First-principles data

We ran r2SCAN ΔSCF on HSE06 geometries on a Ge atom (bonded to 4 O at 1.72 to 1.89 Å; 2.3 Å from the defect's centre; 2.2 Å into the amorphous GeO2 from the interface) at interstitial H (charge +1; 0.1 Å into the amorphous GeO2 from the interface) in a stack of GeO<sub>2</sub> on (001) germanium (remark: atoms' shifts narrowly missed their lab check; one small model of the interface; a final state kept from drawing electrons into an empty level; includes this model's interface dipole) and found that its Ge 2p core-level binding-energy shift ΔE<sub>B</sub> from the average peak position inside the pristine germanium is 3.01 eV.